First-principles data

Calculations on LaZn2PN4 (space group I-42m) with DFT (r2SCAN) yield a max. thickness-shear k² of 1.4 %, a maximum effective transverse piezoelectric stress constant of a clamped thin film of 0.67 C m⁻² and an energy harvesting figure of merit in the optimum orientation of 2.8 GPa. Calculations on ZnInGaSeS3 (space group P1, no. 1) with DFT (r2SCAN) yield a max. thickness-shear k² of 1.9 %, a maximum effective transverse piezoelectric stress constant of a clamped thin film of 0.25 C m⁻² and an energy harvesting figure of merit in the optimum orientation of 0.74 GPa. With r2SCAN+rVV10 and r2SCAN, we obtain for Mg2CdZn2Se5 (space group Imm2, no. 44) a max. thickness-shear k² of 1.7 %, a maximum effective transverse piezoelectric stress constant of a clamped thin film of 0.19 C m⁻² and an energy harvesting figure of merit in the optimum orientation of 0.5 GPa. Calculations on HgGa4P4Se (space group R3m, no. 160) with DFT (r2SCAN) yield a max. thickness-shear k² of 2.8 %, a maximum effective transverse piezoelectric stress constant of a clamped thin film of 0.44 C m⁻² and an energy harvesting figure of merit in the optimum orientation of 1.5 GPa. With DFT (r2SCAN), we obtain for half-Heusler TaCoSn (space group F-43m) a max. thickness-shear k² of 6.3 %, a maximum effective transverse piezoelectric stress constant of a clamped thin film of 1.52 C m⁻² and an energy harvesting figure of merit in the optimum orientation of 8.6 GPa. With r2SCAN+rVV10 and r2SCAN, we obtain for selenium monosulfide (space group P1, no. 1) a max. thickness-shear k² of 42.2 %, a maximum effective transverse piezoelectric stress constant of a clamped thin film of 0.63 C m⁻² and an energy harvesting figure of merit in the optimum orientation of 5.0 GPa. With DFT (r2SCAN), we obtain for stannite CuZn2InS4 (space group I-42m) a max. thickness-shear k² of 1.0 %, a maximum effective transverse piezoelectric stress constant of a clamped thin film of 0.23 C m⁻² and an energy harvesting figure of merit in the optimum orientation of 0.6 GPa. Calculations on Na6MnTe4 (space group P63mc, no. 186) with r2SCAN+rVV10 and HSE06 yield a max. thickness-shear k² of 6.2 %, a maximum effective transverse piezoelectric stress constant of a clamped thin film of 0.32 C m⁻² and an energy harvesting figure of merit in the optimum orientation of 1.2 GPa. Calculations on Mg2CdSe3 (space group Cc, no. 9) with r2SCAN+rVV10 and r2SCAN yield a max. thickness-shear k² of 3.5 %, a maximum effective transverse piezoelectric stress constant of a clamped thin film of 0.26 C m⁻² and an energy harvesting figure of merit in the optimum orientation of 1.0 GPa. With DFT (r2SCAN), we obtain for LuTa7O19 (space group P-6c2, no. 188) a max. thickness-shear k² of 0.1 %, a maximum effective transverse piezoelectric stress constant of a clamped thin film of 0.11 C m⁻² and an energy harvesting figure of merit in the optimum orientation of 0.05 GPa. With r2SCAN+rVV10 and r2SCAN, we obtain for BaSrTeS (space group R3m) a max. thickness-shear k² of 0.3 %, a maximum effective transverse piezoelectric stress constant of a clamped thin film of 0.09 C m⁻² and an energy harvesting figure of merit in the optimum orientation of 0.08 GPa. With DFT (r2SCAN), we obtain for Mg4HgS5 (space group R3m) a max. thickness-shear k² of 5.9 %, a maximum effective transverse piezoelectric stress constant of a clamped thin film of 0.44 C m⁻² and an energy harvesting figure of merit in the optimum orientation of 2.5 GPa. With DFT (r2SCAN), we obtain for Na2MgGeO4 (space group Pc, no. 7) a max. thickness-shear k² of 22.1 %, a maximum effective transverse piezoelectric stress constant of a clamped thin film of 1.00 C m⁻² and an energy harvesting figure of merit in the optimum orientation of 16.6 GPa. With DFT (r2SCAN), we obtain for Hf2Pd2AlSb (space group I-42d, no. 122) a max. thickness-shear k² of 0.7 %, a maximum effective transverse piezoelectric stress constant of a clamped thin film of 0.32 C m⁻² and an energy harvesting figure of merit in the optimum orientation of 0.51 GPa. With DFT (r2SCAN), we obtain for SrCa(O2)2 (space group C2) a max. thickness-shear k² of 0.2 %, a maximum effective transverse piezoelectric stress constant of a clamped thin film of 0.06 C m⁻² and an energy harvesting figure of merit in the optimum orientation of 0 GPa. Calculations on BaCaAs2 (space group P-6m2, no. 187) with r2SCAN+rVV10 and r2SCAN yield a max. thickness-shear k² of 0.2 %, a maximum effective transverse piezoelectric stress constant of a clamped thin film of 0.09 C m⁻² and an energy harvesting figure of merit in the optimum orientation of 0.09 GPa. With r2SCAN+rVV10 and r2SCAN, we obtain for Mg2Cd3TeS4 (space group I-4m2) a max. thickness-shear k² of 4.2 %, a maximum effective transverse piezoelectric stress constant of a clamped thin film of 0.34 C m⁻² and an energy harvesting figure of merit in the optimum orientation of 1.6 GPa. With DFT (r2SCAN), we obtain for YAgS2 (space group P-421m) a max. thickness-shear k² of 0.2 %, a maximum effective transverse piezoelectric stress constant of a clamped thin film of 0.30 C m⁻² and an energy harvesting figure of merit in the optimum orientation of 0.61 GPa. With r2SCAN+rVV10 and r2SCAN, we obtain for Sr4OBr6 (space group P63mc) a max. thickness-shear k² of 0.6 %, a maximum effective transverse piezoelectric stress constant of a clamped thin film of 0.11 C m⁻² and an energy harvesting figure of merit in the optimum orientation of 0.19 GPa. With r2SCAN+U and HSE06, we obtain for LiMnFeF6 (space group P321) a max. thickness-shear k² of 0.8 %, a maximum effective transverse piezoelectric stress constant of a clamped thin film of 0.24 C m⁻² and an energy harvesting figure of merit in the optimum orientation of 0.82 GPa. Calculations on La4O4S3 (space group Amm2, no. 38) with DFT (r2SCAN) yield a max. thickness-shear k² of 7.5 %, a maximum effective transverse piezoelectric stress constant of a clamped thin film of 0.74 C m⁻² and an energy harvesting figure of merit in the optimum orientation of 3.1 GPa. Calculations on Ba6Ni5O15 (space group R32) with PBEsol+U yield a max. thickness-shear k² of 0.7 %, a maximum effective transverse piezoelectric stress constant of a clamped thin film of 0.33 C m⁻² and an energy harvesting figure of merit in the optimum orientation of 0.8 GPa. Calculations on CaLaAl3O7 (space group Cmm2) with DFT (r2SCAN) yield a max. thickness-shear k² of 5.1 %, a maximum effective transverse piezoelectric stress constant of a clamped thin film of 0.69 C m⁻² and an energy harvesting figure of merit in the optimum orientation of 4.3 GPa. With r2SCAN+rVV10 and r2SCAN, we obtain for MgCd2ZnTe4 (space group I-4) a max. thickness-shear k² of 0.4 %, a maximum effective transverse piezoelectric stress constant of a clamped thin film of 0.09 C m⁻² and an energy harvesting figure of merit in the optimum orientation of 0.1 GPa. Calculations on Zr7O11N2 (space group P1, no. 1) with DFT (r2SCAN) yield a max. thickness-shear k² of 5.8 %, a maximum effective transverse piezoelectric stress constant of a clamped thin film of 1.64 C m⁻² and an energy harvesting figure of merit in the optimum orientation of 9.7 GPa. Calculations on CuAlSeS (space group Cc, no. 9) with DFT (r2SCAN) yield a max. thickness-shear k² of 0.4 %, a maximum effective transverse piezoelectric stress constant of a clamped thin film of 0.11 C m⁻² and an energy harvesting figure of merit in the optimum orientation of 0.2 GPa. Calculations on ScTaSi2O8 (space group I-4m2, no. 119) with DFT (r2SCAN) yield a max. thickness-shear k² of 1.7 %, a maximum effective transverse piezoelectric stress constant of a clamped thin film of 0.58 C m⁻² and an energy harvesting figure of merit in the optimum orientation of 2.9 GPa. With DFT (r2SCAN), we obtain for Ca2CdP2 (space group Cmc21) a max. thickness-shear k² of 6.8 %, a maximum effective transverse piezoelectric stress constant of a clamped thin film of 0.80 C m⁻² and an energy harvesting figure of merit in the optimum orientation of 4.1 GPa. Calculations on CoIn2GeO6 (space group R3, no. 146) with r2SCAN+U and HSE06 yield a max. thickness-shear k² of 3.0 %, a maximum effective transverse piezoelectric stress constant of a clamped thin film of 0.41 C m⁻² and an energy harvesting figure of merit in the optimum orientation of 1.5 GPa. Calculations on Mg2CoF6 (space group R3) with r2SCAN+U and HSE06 yield a max. thickness-shear k² of 0.9 %, a maximum effective transverse piezoelectric stress constant of a clamped thin film of 0.22 C m⁻² and an energy harvesting figure of merit in the optimum orientation of 1.2 GPa. With DFT (r2SCAN), we obtain for GeSi (space group P-6m2, no. 187) a max. thickness-shear k² of 0.1 %, a maximum effective transverse piezoelectric stress constant of a clamped thin film of 0.08 C m⁻² and an energy harvesting figure of merit in the optimum orientation of 0.06 GPa. Calculations on Cu4CdZnSn2S8 (space group P-42m, no. 111) with DFT (r2SCAN) yield a max. thickness-shear k² of 1.7 %, a maximum effective transverse piezoelectric stress constant of a clamped thin film of 0.27 C m⁻² and an energy harvesting figure of merit in the optimum orientation of 0.7 GPa.